Computed values

formula  symmetry  method  remark  result  expt.
Ti2Sn3O10  Cmm2  r2SCAN  -  linear pressure coefficient of E_g 13.5 meV/GPa; theoretical change in band gap per unit volumetric strain -2.89 eV; theoretical hydrostatic deformation potential of the lowest direct gap (dE/d ln V) -2.89 eV; B 214 GPa  -
C2FKO6Pb2  P63/mmc  r²SCAN+rVV10  -  linear pressure coefficient of E_g 11.6 meV/GPa; theoretical change in band gap per unit volumetric strain -0.65 eV; theoretical hydrostatic deformation potential of the lowest direct gap (dE/d ln V) -4.22 eV; B 56.4 GPa  -
Ba3Cs2Cu2S10Sb2  C2/m  r²SCAN+rVV10  -  linear pressure coefficient of E_g -26.7 meV/GPa; theoretical change in band gap per unit volumetric strain 0.94 eV; theoretical hydrostatic deformation potential of the lowest direct gap (dE/d ln V) 0.99 eV; B 35.1 GPa  -
LiNdO4Ti  P4/nmm  r2SCAN  4f levels left out  linear pressure coefficient of E_g 23.8 meV/GPa; theoretical change in band gap per unit volumetric strain -3.10 eV; theoretical hydrostatic deformation potential of the lowest direct gap (dE/d ln V) -3.03 eV; B 130 GPa  -
GeSb2Te4  R3m  r²SCAN+rVV10  -  linear pressure coefficient of E_g -112 meV/GPa; theoretical change in band gap per unit volumetric strain 3.37 eV; B 30.2 GPa  -
C13H21ClO4  P-1  r²SCAN+rVV10  -  linear pressure coefficient of E_g -51.2 meV/GPa; theoretical change in band gap per unit volumetric strain 0.56 eV; theoretical hydrostatic deformation potential of the lowest direct gap (dE/d ln V) 0.56 eV; B 11.0 GPa  -
B2S4Sn  P21/c  r2SCAN  -  linear pressure coefficient of E_g -142 meV/GPa; theoretical change in band gap per unit volumetric strain 4.85 eV; theoretical hydrostatic deformation potential of the lowest direct gap (dE/d ln V) 4.31 eV; B 34.1 GPa  -
tetragonal Ba2Cu3O6Y  -  r2SCAN  -  linear pressure coefficient of E_g 53.0 meV/GPa; theoretical change in band gap per unit volumetric strain -5.08 eV; theoretical hydrostatic deformation potential of the lowest direct gap (dE/d ln V) -6.39 eV; normalized volume derivative of the magnetic moment, (V/M)(dM/dV) -0.05; B 95.8 GPa  bulk modulus = 125 GPa (tetragonal, high-pressure X-ray diffraction)
Se2SrTe  Pm  r²SCAN+rVV10  -  linear pressure coefficient of E_g -21.1 meV/GPa; theoretical change in band gap per unit volumetric strain 0.68 eV; theoretical hydrostatic deformation potential of the lowest direct gap (dE/d ln V) 0.77 eV; B 32.1 GPa  -
Ag2Br4Zn  I-42m  r²SCAN+rVV10  -  linear pressure coefficient of E_g -120 meV/GPa; theoretical change in band gap per unit volumetric strain 1.77 eV; theoretical hydrostatic deformation potential of the lowest direct gap (dE/d ln V) 1.77 eV; B 14.8 GPa  -
NaS2Sb  C2/m  r2SCAN  -  linear pressure coefficient of E_g -104 meV/GPa; theoretical change in band gap per unit volumetric strain 2.75 eV; theoretical hydrostatic deformation potential of the lowest direct gap (dE/d ln V) 2.75 eV; B 26.6 GPa  -
neodymium orthoferrite (FeNdO3)  -  r²SCAN+U  4f levels left out; 4f moments left out  linear pressure coefficient of E_g 0.3 meV/GPa; theoretical change in band gap per unit volumetric strain -0.05 eV; theoretical hydrostatic deformation potential of the lowest direct gap (dE/d ln V) -0.05 eV; normalized volume derivative of the magnetic moment, (V/M)(dM/dV) 0.12; B 184 GPa  -
hureaulite (Mn5(HPO4)2(PO4)2·4H2O)  -  r²SCAN+U  -  linear pressure coefficient of E_g 15.0 meV/GPa; theoretical change in band gap per unit volumetric strain -1.22 eV; theoretical hydrostatic deformation potential of the lowest direct gap (dE/d ln V) -1.44 eV; normalized volume derivative of the magnetic moment, (V/M)(dM/dV) 0.05; B 81.5 GPa  -
Ge3In2O12Sr3  Ia-3d  r2SCAN  -  linear pressure coefficient of E_g 50.6 meV/GPa; theoretical change in band gap per unit volumetric strain -6.38 eV; theoretical hydrostatic deformation potential of the lowest direct gap (dE/d ln V) -6.38 eV; B 126 GPa  -
BaCo(PO4)F  P212121  r²SCAN+U  -  linear pressure coefficient of E_g -5.7 meV/GPa; theoretical change in band gap per unit volumetric strain 0.44 eV; theoretical hydrostatic deformation potential of the lowest direct gap (dE/d ln V) 0.29 eV; normalized volume derivative of the magnetic moment, (V/M)(dM/dV) 0.03; B 76.1 GPa  -
O12Sc4Zr3  P-1  r2SCAN  -  linear pressure coefficient of E_g 10.1 meV/GPa; theoretical change in band gap per unit volumetric strain -1.95 eV; theoretical hydrostatic deformation potential of the lowest direct gap (dE/d ln V) -2.73 eV; B 193 GPa  -